Calculations on ScNbO4 (space group P-4m2) (on the lattice of YNbO4) with TPSS yield a hole conductivity effective mass (directional harmonic mean) of 1.555 mₑ.
With r²SCAN, we obtain for YGaB₂O₆ (space group R3̄, no. 148) a hole conductivity effective mass (directional harmonic mean) of 2.191 mₑ.
Calculations on Nb2O5 (space group P-1) (at 12 GPa) with LDA yield a hole conductivity effective mass (directional harmonic mean) of 1.016 mₑ.
With r²SCAN, we obtain for Li₈TiSnO₈ (space group Amm2, no. 38) (remark: doubtful) a hole conductivity effective mass (directional harmonic mean) of 2.174 mₑ.
With AM05, we obtain for BaYLiTe₃ (space group P2₁/m, no. 11) (remark: doubtful) a hole conductivity effective mass (directional harmonic mean) of 0.623 mₑ.
Calculations on SbH₄Br (space group P4/nmm, no. 129) with r²SCAN+D3(BJ) yield a hole conductivity effective mass (directional harmonic mean) of 1.003 mₑ.
With r²SCAN+D3(BJ), we obtain for HgO (space group P3221) (-0.75% biaxial strain in the (10-10) plane) (remark: doubtful) a hole conductivity effective mass (directional harmonic mean) of 1.497 mₑ.
With LDA, we obtain for ordered CdS₀.₇₅Te₀.₁₂₅Se₀.₁₂₅ (space group Pm, no. 6) a hole conductivity effective mass (directional harmonic mean) of 0.241 mₑ.
With LDA+U, we obtain for MgNiO₂ (space group Pmmm, no. 47) a hole conductivity effective mass (directional harmonic mean) of 1.043 mₑ and a largest atomic spin magnetic moment of 1.620 μB.
Calculations on Ba₄Zr₃O₁₀ (space group I4/mmm, no. 139) with SCAN (remark: doubtful) yield a hole conductivity effective mass (directional harmonic mean) of 1.488 mₑ.
With r²SCAN+D3(BJ), we obtain for cinnabar (HgS) (space group P3₂21, no. 154) (shear strain of +4.5% between the [11̄00] and [112̄0] directions) a hole conductivity effective mass (directional harmonic mean) of 0.946 mₑ, an elastic strain energy of 2.194 meV/atom and a shear stress τ of 0.646 GPa.
With r²SCAN, we obtain for SiSe₂ (space group I4̄2d, no. 122) (pressurized to 6 GPa) a hole conductivity effective mass (directional harmonic mean) of 0.418 mₑ.
With r²SCAN, we obtain for AcCuF6 (space group R-3m) (remark: not the ground state; doubtful) a hole conductivity effective mass (directional harmonic mean) of 1.559 mₑ.
Calculations on ordered Sn₀.₁Ge₀.₁Si₀.₈ (space group Imm2, no. 44) (uniaxial strain ∥ [001]: +2%, transverse dimensions constant) with GGA-PBEsol (remark: doubtful: the gap is so narrow that the bands may be inverted) yield a hole conductivity effective mass (directional harmonic mean) of 0.180 mₑ.
Calculations on AgTlGeF₆ (space group F4̄3m, no. 216) with LDA (remark: doubtful) yield a hole conductivity effective mass (directional harmonic mean) of 2.333 mₑ.
Calculations on ordered MgSe₀.₂Te₀.₈ (space group I4̄, no. 82) with WC yield a hole conductivity effective mass (directional harmonic mean) of 0.440 mₑ.
With LDA+U, we obtain for ULa₂O₆ (space group P3̄m1, no. 164) a hole conductivity effective mass (directional harmonic mean) of 2.264 mₑ.
With HSE06+D3, we obtain for CSe₂ (space group P4₂/mnm, no. 136) (remark: doubtful) a hole conductivity effective mass (directional harmonic mean) of 0.949 mₑ.
With r²SCAN, we obtain for CsAlSe₂O₈ (space group P3̄m1, no. 164) (pressurized to 8 GPa) (remark: doubtful) a hole conductivity effective mass (directional harmonic mean) of 1.755 mₑ.
With r²SCAN+rVV10, we obtain for Sn3Cl2Br4 (space group P-3m1) a hole conductivity effective mass (directional harmonic mean) of 1.503 mₑ and a median optical excitation energy of 5.418 eV.
Calculations on C₁₂H₁₄N₄O₆Cd (space group P1̄, no. 2) with rVV10 (remark: doubtful) yield a hole conductivity effective mass (directional harmonic mean) of 2.966 mₑ.
With r²SCAN+rVV10+SOC, we obtain for C₁₈H₁₄O₂Se₂ (space group P1̄, no. 2) ((010) biaxial strain, ε = -0.75%) (remark: doubtful) a hole conductivity effective mass (directional harmonic mean) of 1.319 mₑ.
With mTASK, we obtain for Sn2ZrPbO6 (space group P4mm) (at 7.5 GPa) (remark: doubtful) a hole conductivity effective mass (directional harmonic mean) of 0.744 mₑ.
Calculations on Mg2Zn3S5 (space group Imm2) (-0.5% uniaxial strain along [010]) with GGA-PBEsol yield a hole conductivity effective mass (directional harmonic mean) of 0.505 mₑ, an elastic strain energy of 0.128 meV/atom and a uniaxial stress (+ tensile, − compressive) of -0.358 GPa.